intact Hf–O bond near the amorphous HfO2/amorphous In2O3 interface, 2.0 Å into the amorphous HfO2 from interface 1, total charge 0, reaction: among the atoms of Hf-O + HF, a step that breaks In-O, In-O, In-O, In-O, In-O, Hf-O, Hf-O, Hf-F, Hf-O, Hf-O and Hf-F and forms In-O, In-O, In-O, In-O, Hf-O, Hf-O, Hf-F, Hf-F, Hf-O and Hf-O
functional: HISS
remark: one path at one site in one model; a more direct path may be much lower; may include a change elsewhere in the stack; not checked against measurements
forward barrier: 1.48 eV
reverse barrier: 0.81 eV

interstitial H in amorphous Ga2O3, mean over samples
functional: HISS + transition-state theory with r2SCAN prefactors
remark: a learned potential made the glass; the activation energy is too high, to judge by measurements
activation energy of the defect's diffusivity (charge +1, 100 to 400 °C): 1.45 eV

clean Ru(0001) surface, reaction [C5H9O2]* + HfCl4 → Cl* + [C5H9O2]HfCl3* at a full inhibitor layer of pivalic acid (bound by tBuCOOH → C5H9O2* + ½ H2; 3.8 per nm²), 1.57 nm² supercell, gas pressure 10 Pa
functional: transition-state theory on rev-vdW-DF2//r2SCAN+rVV10
remark: not checked against measurements; a product has no bond to the surface, and might desorb; from a constrained structure, not a true saddle; the top may be a constrained point on the way into the layer; with estimated vibrations
log10 of the net rate per site in s⁻¹, ignoring competing reactions (150 °C): -9.5
log10 of the net rate per site in s⁻¹, ignoring competing reactions (250 °C): -7.7
log10 of the net rate per site in s⁻¹, ignoring competing reactions (350 °C): -6.4

CH3CHCH2 on the (211) surface of iridium
functional: detailed balance with unit sticking on rev-vdW-DF2
remark: this method missed its lab check on binding energies
log10 of the desorption rate constant in s⁻¹ (200 °C): -3.5
log10 of the desorption rate constant in s⁻¹ (300 °C): 0.1
log10 of the desorption rate constant in s⁻¹ (400 °C): 2.6

amorphous In-Ga-Zn oxide (In:Ga:Zn = 2:1:2), O atom (of a hydroxyl; neighbours Zn at 2.11 Å (which has 4 O), In at 2.28 Å (5 O), In at 2.46 Å (5 O); H at 0.985 Å; 0.99 Å from the defect) at an O vacancy holding two H (charge +2; as one H on metal and a hydroxyl; the missing O was bonded to 1 In, 1 Ga and 2 Zn; nearest metals Zn at 1.8 Å, Zn at 2.0 Å, Ga at 2.2 Å, In at 2.9 Å and Zn at 3.3 Å)
functional: HSE06 on r2SCAN geometries
remark: such values missed their lab check; a learned potential made the glass
quadrupole coupling C_Q of ¹⁷O: -4.75 MHz
field-gradient asymmetry η: 0.52

a-InGaZnO (In:Ga:Zn = 1:3:6), O atom (bonded to 1 In, 1 Ga and 1 Zn; to 1 In, 1 Ga and 2 Zn without the defect; 2.74 Å from the defect) at interstitial H (charge -1; as a hydroxyl; nearest metals Ga at 2.3 Å, Zn at 2.4 Å, Zn at 2.7 Å, Zn at 2.8 Å and In at 3.0 Å)
functional: LAK on r2SCAN geometries
remark: such values missed their lab check; a learned potential made the glass; metals trap two of the electrons, and in HSE06 such forms are almost never as stable as charge +1; the sign means little, as η is near 1
quadrupole coupling C_Q of ¹⁷O: 3.14 MHz

bare rutile SnO2(110), ordered monolayer of the thiol C18H38S (R-SH → RS* + H*, R = octadecyl, H* on a surface anion)
functional: rev-vdW-DF2
remark: not checked against measurements; sensitive to the slab's thickness; a small difference, which magnifies errors
reaction energy per added molecule (on going from 2.33 to 3.11 per nm², negative if favourable): -2.8 eV

Si (001) (2×1 phase, H-capped elsewhere), band of the rock of GeH3 bonded to Si (mixed with the motion of the slab's own bonds; 4 modes per cell) at the reacting site after the step Ge2H6(g) → GeH3* + GeH3* (at the two atoms of one dimer (bare Si and bare Si)), lateral cell size 2.4 nm²
functional: r2SCAN+rVV10
remark: the product may have lower forms
harmonic wavenumber of the band's lowest mode: 461 cm-1
harmonic wavenumber of the band's highest mode: 483 cm-1